First-principles data

* SrTiO<sub>3</sub> in the cubic Pm-3m structure with 12.5% of the Ti atoms replaced by Sb (2.1×10²¹ cm⁻³), periodic array of neutral dopants, at the undoped r2SCAN lattice, no spin-orbit coupling: r2SCAN meta-GGA (remark: not checked against measurements; forms that distort the whole host were lower) Fermi level position above the conduction band edge of the undoped host in the rigid-band approximation (RBA) at the same electron count 0.220 eV, DOS(E<sub>F</sub>) of the pristine host under equivalent rigid-band electron doping 1.6e+22 per eV per cm³
* 2H-WSe<sub>2</sub> (space group P63/mmc) with Br replacing 2.08% of the Se atoms (6.7×10²⁰ cm⁻³), bulk layered crystal, periodic array of neutral dopants, at the undoped r2SCAN+rVV10 lattice, no spin-orbit coupling: TASK on r2SCAN+rVV10 geometries (remark: not checked against measurements; the sampled k-points may miss some valleys) Fermi level relative to the conduction band minimum of the undoped host at the same electron concentration with a jellium background 0.131 eV
* wurtzite CdS (P63mc) with Br on 2.78% of the S sites (5.5×10²⁰ cm⁻³), periodic array of neutral dopants, at the undoped r2SCAN+rVV10 lattice, no spin-orbit coupling: r2SCAN meta-GGA (remark: not checked against measurements) Fermi level position with respect to the conduction band edge (E<sub>F</sub> − E<sub>c</sub>) 0.940 eV
* AlP (space group F-43m) doped with Si to 1.5×10²¹ cm⁻³ (6.25% substitution of Al), periodic array of neutral dopants, at the undoped r2SCAN lattice, no spin-orbit coupling: LAK on r2SCAN geometries (remark: not checked against measurements) Fermi level position above the conduction band edge of the undoped host in the rigid-band approximation (RBA) at the same electron count 0.477 eV, DOS(E<sub>F</sub>) of the pristine host under equivalent rigid-band electron doping 5.8e+21 per eV per cm³
* InGaZnO4 (R3m) with H on 1% of the O sites (4.9×10²⁰ cm⁻³), crystal with Ga and Zn in separate layers, periodic array of neutral dopants, site beside 1 Ga and 3 Zn, at the undoped r2SCAN lattice, no spin-orbit coupling: r2SCAN meta-GGA (remark: not checked against measurements) Fermi level position above the conduction band edge of the undoped host in the rigid-band approximation (RBA) at the same electron count 0.788 eV, DOS(E<sub>F</sub>) of the pristine host under equivalent rigid-band electron doping 1.1e+21 per eV per cm³
* α-Ga<sub>2</sub>O<sub>3</sub> in space group R-3c with Hf on 1.56% of its Ga sites, N(Hf) = 6.5×10²⁰ cm⁻³, periodic array of neutral dopants, at the undoped r2SCAN lattice, no spin-orbit coupling: LAK on r2SCAN geometries (remark: not checked against measurements) Fermi level position with respect to the conduction band edge (E<sub>F</sub> − E<sub>c</sub>) 0.852 eV
* BN in the cubic F-43m structure with 3.12% of the N atoms replaced by O (2.7×10²¹ cm⁻³), periodic array of neutral dopants, at the undoped r2SCAN lattice, no spin-orbit coupling: HSE06 on r2SCAN geometries (remark: not checked against measurements) Fermi level position above the conduction band edge of the undoped host in the rigid-band approximation (RBA) at the same electron count 0.762 eV, DOS(E<sub>F</sub>) of the pristine host under equivalent rigid-band electron doping 5.7e+21 per eV per cm³
* InGaZnO4 (R3m) with Re on 11.1% of the In sites (1.4×10²¹ cm⁻³), crystal with Ga and Zn in separate layers, periodic array of neutral dopants, at the undoped r2SCAN lattice, no spin-orbit coupling: r2SCAN meta-GGA (remark: not checked against measurements) Fermi level position above the conduction band edge of the undoped host in the rigid-band approximation (RBA) at the same electron count 1.338 eV, DOS(E<sub>F</sub>) of the pristine host under equivalent rigid-band electron doping 2.1e+21 per eV per cm³
* CdSe:Al (wurtzite, P63mc) with Al_Cd on 6.25% of the Cd sublattice, 1.1×10²¹ cm⁻³, periodic array of neutral dopants, at the undoped r2SCAN+rVV10 lattice, no spin-orbit coupling: HSE06 on r2SCAN geometries (remark: not checked against measurements) Fermi level position above the conduction band edge of the undoped host in the rigid-band approximation (RBA) at the same electron count 1.535 eV, DOS(E<sub>F</sub>) of the pristine host under equivalent rigid-band electron doping 2e+21 per eV per cm³
* SrTiO<sub>3</sub> in the cubic Pm-3m structure with 6.25% of the Ti atoms replaced by Ta (1.0×10²¹ cm⁻³), periodic array of neutral dopants, at the undoped r2SCAN lattice, no spin-orbit coupling: r2SCAN meta-GGA (remark: not checked against measurements; forms that distort the whole host were lower) Fermi level position with respect to the conduction band edge (E<sub>F</sub> − E<sub>c</sub>) 0.156 eV
* CdS:Ga (wurtzite, P63mc) with Ga_Cd on 6.25% of the Cd sublattice, 1.2×10²¹ cm⁻³, periodic array of neutral dopants, at the undoped r2SCAN+rVV10 lattice, no spin-orbit coupling: r2SCAN meta-GGA (remark: not checked against measurements; the Fermi level is uncertain) Fermi level position with respect to the conduction band edge (E<sub>F</sub> − E<sub>c</sub>) 1.300 eV
* MgZnO<sub>2</sub>:Ta (space group Pmc2₁) with Ta substituting 6.25% of Mg, [Ta_Mg] = 1.3×10²¹ cm⁻³, ordered alloy, periodic array of neutral dopants, at the undoped r2SCAN lattice, site symmetry 1, no spin-orbit coupling: r2SCAN meta-GGA (remark: not checked against measurements; another form is close in energy, and other methods may prefer it) Fermi level relative to the conduction band minimum of the undoped host at the same electron concentration with a jellium background 1.101 eV
* MgZnO2 (Pmc21) with Ce on 6.25% of the Zn sites (1.3×10²¹ cm⁻³), ordered alloy, periodic array of neutral dopants, at the undoped r2SCAN lattice, no spin-orbit coupling: TASK on r2SCAN geometries (remark: not checked against measurements) Fermi level position with respect to the conduction band edge (E<sub>F</sub> − E<sub>c</sub>) 0.935 eV
* MgZnO<sub>2</sub>:Al (space group Pmc2₁) with Al substituting 12.5% of Mg, [Al_Mg] = 2.6×10²¹ cm⁻³, ordered alloy, periodic array of neutral dopants, at the undoped r2SCAN lattice, no spin-orbit coupling: LAK on r2SCAN geometries (remark: not checked against measurements) Fermi level relative to the conduction band minimum of the undoped host at the same electron concentration with a jellium background 1.561 eV
* ZnO (P63mc) at a doping level of 1.2×10²¹ cm⁻³ (2.78% substitution of Zn by Ge), periodic array of neutral dopants, at the undoped r2SCAN lattice, site symmetry 3m, no spin-orbit coupling: LAK on r2SCAN geometries (remark: not checked against measurements; another form is close in energy, and other methods may prefer it; the Fermi level is uncertain) Fermi level position with respect to the conduction band edge (E<sub>F</sub> − E<sub>c</sub>) 1.641 eV
* BAs (F-43m) with Te on 6.25% of the As sites (2.3×10²¹ cm⁻³), periodic array of neutral dopants, at the undoped r2SCAN lattice, no spin-orbit coupling: LAK on r2SCAN geometries (remark: not checked against measurements) Fermi level position with respect to the conduction band edge (E<sub>F</sub> − E<sub>c</sub>) 0.434 eV
* heavily Te-doped In<sub>2</sub>O<sub>3</sub> (Ia-3) with 3.12% substitution on the In sublattice (9.5×10²⁰ cm⁻³), periodic array of neutral dopants, site beside 6 O, at the undoped r2SCAN lattice, site symmetry 3, no spin-orbit coupling: TASK on r2SCAN geometries (remark: not checked against measurements; another form is close in energy, and other methods may prefer it) Fermi level relative to the conduction band minimum of the undoped host at the same electron concentration with a jellium background 1.119 eV
* MgZnO2 (Pmc21) with H on 1.56% of the O sites (6.6×10²⁰ cm⁻³), ordered alloy, periodic array of neutral dopants, site beside 2 Mg and 2 Zn, at the undoped r2SCAN lattice, site symmetry m, no spin-orbit coupling: TASK on r2SCAN geometries (remark: not checked against measurements; another form is close in energy, and other methods may prefer it) Fermi level relative to the conduction band minimum of the undoped host at the same electron concentration with a jellium background 0.691 eV
* Si<sub>3</sub>Ge (P-4m2) doped with 1.9×10²⁰ cm⁻³ phosphorus (0.521% of the Si sites), ordered alloy, periodic array of neutral dopants, site beside 4 Si, at the undoped r2SCAN lattice, site symmetry -42m, no spin-orbit coupling: LAK on r2SCAN geometries (remark: not checked against measurements; another form is close in energy, and other methods may prefer it) Fermi level position above the conduction band edge of the undoped host in the rigid-band approximation (RBA) at the same electron count 0.202 eV, DOS(E<sub>F</sub>) of the pristine host under equivalent rigid-band electron doping 2.4e+21 per eV per cm³
* InGaZnO4 (R3m) with Sc on 6.25% of the Zn sites (7.7×10²⁰ cm⁻³), crystal with Ga and Zn in separate layers, periodic array of neutral dopants, at the undoped r2SCAN lattice, no spin-orbit coupling: TASK on r2SCAN geometries (remark: not checked against measurements) Fermi level relative to the conduction band minimum of the undoped host at the same electron concentration with a jellium background 0.925 eV
* InN (P63mc) at a doping level of 2.0×10²¹ cm⁻³ (6.25% substitution of In by Ge), periodic array of neutral dopants, at the undoped r2SCAN lattice, no spin-orbit coupling: r2SCAN meta-GGA (remark: not checked against measurements) Fermi level position above the conduction band edge of the undoped host in the rigid-band approximation (RBA) at the same electron count 2.065 eV, DOS(E<sub>F</sub>) of the pristine host under equivalent rigid-band electron doping 3e+21 per eV per cm³
* α-Ga2O3 (R-3c) with Ta on 6.25% of the Ga sites (2.6×10²¹ cm⁻³), periodic array of neutral dopants, at the undoped r2SCAN lattice, no spin-orbit coupling: TASK on r2SCAN geometries (remark: not checked against measurements; dopant states pin the Fermi level, so the carrier count is an estimate) Fermi level position above the conduction band edge of the undoped host in the rigid-band approximation (RBA) at the same electron count 0.480 eV, DOS(E<sub>F</sub>) of the pristine host under equivalent rigid-band electron doping 8.9e+20 per eV per cm³
* heavily Nb-doped In<sub>2</sub>O<sub>3</sub> (Ia-3) with 3.12% substitution on the In sublattice (9.5×10²⁰ cm⁻³), periodic array of neutral dopants, site beside 6 O, at the undoped r2SCAN lattice, site symmetry 2, no spin-orbit coupling: HSE06 on r2SCAN geometries (remark: not checked against measurements; another form is close in energy, and other methods may prefer it) Fermi level position with respect to the conduction band edge (E<sub>F</sub> − E<sub>c</sub>) 1.639 eV
* InAlP2 (P-4m2) with Te on 6.25% of the P sites (1.4×10²¹ cm⁻³), ordered alloy, periodic array of neutral dopants, at the undoped r2SCAN lattice, no spin-orbit coupling: LAK on r2SCAN geometries (remark: not checked against measurements; the sampled k-points may miss some valleys) Fermi level position with respect to the conduction band edge (E<sub>F</sub> − E<sub>c</sub>) 0.360 eV